Sn/Rh(111) (single adatom, B step, triangular microfacet) by transition-state theory on r2SCAN+rVV10 with PBEsol's prefactor (remark: this method missed its lab check on barriers; the slab's magnetism may be an artefact; the prefactor is assumed, and may be tenfold off) → single-path rate of adatom descent at the step via atomic exchange at 25 °C 3700 s⁻¹, single-path rate of adatom descent at the step via atomic exchange at 100 °C 200000 s⁻¹, single-path rate of adatom descent at the step via atomic exchange at 250 °C 1.9e+07 s⁻¹, single-path rate of adatom descent at the step via atomic exchange at 400 °C 2.3e+08 s⁻¹